Task: estimate the DFT (LDA) result for ZrO2 (polar orthorhombic Pca2₁) doped with Ba on 3.12% of the cation sublattice and charge-balanced by vacancies on 1.56% of O sites ((111) thin film, in-plane biaxial strain +2%, one Zr31BaO63 quasirandom supercell, homogeneous ferroelectric switching along the Pbcm path in which O²⁻ penetrates the cation planes) (remark: the same calculation in r2SCAN+rVV10 missed its lab check; real films switch at far lower fields).
Answer: intrinsic coercive field from the path's steepest slope (forward) 16.7 MV/cm and intrinsic coercive field from the path's steepest slope (backward) 14.9 MV/cm

Task: estimate the DFT (LDA) result for wz-AlN with a cation-site Ga concentration of 83.3% (zero external stress, single Ga40Al8N48 SQS cell, concerted ferroelectric switching via layered hexagonal geometry) (remark: the same calculation in r2SCAN+rVV10 missed its lab check; real films switch at far lower fields).
Answer: intrinsic coercive field from the path's steepest slope (forward) 42.2 MV/cm and intrinsic coercive field from the path's steepest slope (backward) 42.1 MV/cm